| Crystal | Symmetry | Case | Functional | Remark | Result |
|---|---|---|---|---|---|
| Ga5Ba | - | (10-10) slab, about 8 Å thick, with Au for the outermost Ga | DFT-LDA | doubtful | density of states within about 0.2 eV of the Fermi level 0.437 states/eV per atom |
| Al3GaN3Sb | P3m1, No. 156 | atomically thin sheet, 2 layers | r2SCAN+rVV10 | doubtful | density of states within about 0.2 eV of the Fermi level 0.189 states/eV per atom |
| ordered AgTe0.5S0.5 | Cmc2_1, No. 36 | - | HSE06 hybrid DFT | - | density of states within about 0.2 eV of the Fermi level 0.054 states/eV per atom |
| LaCu2Zn4 | I4/mmm | (101) surface, 4.0 Å film | HSE06 hybrid DFT | - | density of states within about 0.2 eV of the Fermi level 0.511 states/eV per atom |
| RhNb | P4/mmm, No. 123 | - | WC | - | density of states within about 0.2 eV of the Fermi level 0.825 states/eV per atom; mean Fermi velocity 6.081 10⁵ m/s |
| ZnCu2Au | - | (100) slab, about 8 Å thick, with Ag for the outermost Au | SG4 | doubtful | density of states within about 0.2 eV of the Fermi level 0.306 states/eV per atom |
| CaPtGeSi2 | I4mm | (100) surface, 8.5 Å film | DFT-LDA | doubtful | density of states within about 0.2 eV of the Fermi level 0.356 states/eV per atom |
| Zn2InSb2 | P-3m1 | (10-11) surface, 13.4 Å film | r2SCAN meta-GGA | - | density of states within about 0.2 eV of the Fermi level 0.351 states/eV per atom |
| CoVGe(010) surface | Pnma, No. 62 | 5.5 Å film | r2SCAN+rVV10 | doubtful | density of states within about 0.2 eV of the Fermi level 0.626 states/eV per atom; spin polarisation near the Fermi level -5.47 %; largest spin moment on one atom 1.715 μB |
| Ru4WTi5 | P4/mmm, No. 123 | - | mBEEF | - | density of states within about 0.2 eV of the Fermi level 0.450 states/eV per atom |
| Au3In3BiSb2 | P3m1 | - | MS-B86bl | doubtful | density of states within about 0.2 eV of the Fermi level 0.410 states/eV per atom |
| Cu5YLa4(110) surface | P4/mmm, No. 123 | 10.0 Å film | HSEsol | - | density of states within about 0.2 eV of the Fermi level 0.793 states/eV per atom |
| DyAsO4 | I41/amd | (110) surface, 5.0 Å film | GGA-PBEsol | - | density of states within about 0.2 eV of the Fermi level 1.316 states/eV per atom; spin polarisation near the Fermi level -100 %; largest spin moment on one atom 4.811 μB |
| Ag2Zn2Sn | P4/mbm | - | r2SCAN meta-GGA | - | density of states within about 0.2 eV of the Fermi level 0.277 states/eV per atom |
| CaZn2GaSi | - | (100) film, about 8 Å thick (on the ordered crystal's own axes), with La for the outermost Ca | GGA-PBEsol | doubtful | density of states within about 0.2 eV of the Fermi level 0.248 states/eV per atom |
| TiV3 | Cmcm | (001) surface, 6.3 Å film | HSE06 hybrid DFT | - | density of states within about 0.2 eV of the Fermi level 0.762 states/eV per atom |
| ordered Hf0.5Zr0.375Ti0.125(110) surface | Pmn2_1, No. 31 | 10.6 Å film | r2SCAN+SOC | - | density of states within about 0.2 eV of the Fermi level 1.283 states/eV per atom |
| Rh2LaSbAs(100) surface | P4/nmm, No. 129 | 4.4 Å film | MS1 | - | density of states within about 0.2 eV of the Fermi level 0.493 states/eV per atom |
| Au2RhSc | I-4m2, No. 119 | - | SG4 | - | density of states within about 0.2 eV of the Fermi level 0.442 states/eV per atom; mean Fermi velocity 4.725 10⁵ m/s |
| ScYMg(100) surface | P4/nmm, No. 129 | 8.4 Å film | GGA-PBEsol | - | density of states within about 0.2 eV of the Fermi level 1.383 states/eV per atom |
| ZnAgSr2(010) surface | Amm2, No. 38 | 6.8 Å film | optB88-vdW | - | density of states within about 0.2 eV of the Fermi level 0.647 states/eV per atom |
| CuNb2CS2(11-20) surface | P3m1, No. 156 | 10.0 Å film | HSE06 hybrid DFT | - | density of states within about 0.2 eV of the Fermi level 0.208 states/eV per atom |
| RuAgO4 | P-1 | (010) surface, 9.6 Å film | r2SCAN meta-GGA | - | density of states within about 0.2 eV of the Fermi level 0.323 states/eV per atom |
| HfAuIn | P-6m2 | (11-20) surface, 7.0 Å film | HSE06 hybrid DFT | - | density of states within about 0.2 eV of the Fermi level 0.515 states/eV per atom |